Q: What does scalar-relativistic r2SCAN give for an isolated neutral Be–Bi atom pair (lowest-energy state found, zero impact parameter, as a function of c.m. collision energy) (remark: not checked against measurements; lacks spin-orbit coupling, which matters here)?
A: The distance of closest approach at 1 eV is 1.813 Å, the distance of closest approach at 3 eV is 1.669 Å, the distance of closest approach at 10 eV is 1.430 Å, the distance of closest approach at 30 eV is 1.148 Å and the distance of closest approach at 100 eV is 0.857 Å.

Q: What does scalar-relativistic MP2 give for an isolated neutral Ti–Xe atom pair (lowest-energy state found, zero impact parameter, as a function of c.m. collision energy) (remark: not checked against measurements; less sure, as one determinant describes the pair poorly)?
A: The distance of closest approach at 3 eV is 2.180 Å and the distance of closest approach at 10 eV is 1.809 Å.

Q: What does scalar-relativistic Hartree-Fock give for an isolated neutral P–Pd atom pair (lowest-energy state found, zero impact parameter, as a function of c.m. collision energy) (remark: not checked against measurements)?
A: The distance of closest approach at 1000 eV is 0.542 Å and the distance of closest approach at 3000 eV is 0.3699 Å.

Q: What does scalar-relativistic PBE0 give for an isolated neutral Be–Zr atom pair (lowest-energy state found, zero impact parameter, as a function of c.m. collision energy) (remark: not checked against measurements)?
A: The distance of closest approach at 1000 eV is 0.3492 Å and the distance of closest approach at 3000 eV is 0.2059 Å.

Task: estimate the scalar-relativistic PBE0 result for an isolated neutral Te–Au atom pair (lowest-energy state found, zero impact parameter, as a function of c.m. collision energy) (remark: not checked against measurements).
Answer: distance of closest approach at 1 eV 1.988 Å, distance of closest approach at 3 eV 1.905 Å, distance of closest approach at 10 eV 1.742 Å, distance of closest approach at 30 eV 1.535 Å, distance of closest approach at 100 eV 1.274 Å and distance of closest approach at 300 eV 1.028 Å

Task: estimate the scalar-relativistic PBE0 result for an isolated neutral F–Tc atom pair (lowest-energy state found, zero impact parameter, as a function of c.m. collision energy) (remark: not checked against measurements).
Answer: distance of closest approach at 1 eV 1.419 Å, distance of closest approach at 3 eV 1.371 Å, distance of closest approach at 10 eV 1.253 Å, distance of closest approach at 30 eV 1.072 Å, distance of closest approach at 100 eV 0.848 Å and distance of closest approach at 300 eV 0.656 Å

Q: What does scalar-relativistic CCSD(T) give for an isolated neutral Li–Sr atom pair (lowest-energy state found, zero impact parameter, as a function of c.m. collision energy) (remark: not checked against measurements; less sure, as one determinant describes the pair poorly)?
A: The distance of closest approach at 10 eV is 1.390 Å.

Q: What does scalar-relativistic MP2 give for an isolated pair of neutral Li and Br atoms (lowest electronic state found, head-on collision, by centre-of-mass energy) (remark: not checked against measurements)?
A: The distance of closest approach at 1 eV is 1.457 Å, the distance of closest approach at 3 eV is 1.385 Å, the distance of closest approach at 10 eV is 1.219 Å, the distance of closest approach at 30 eV is 0.972 Å, the distance of closest approach at 100 eV is 0.680 Å and the distance of closest approach at 300 eV is 0.4768 Å.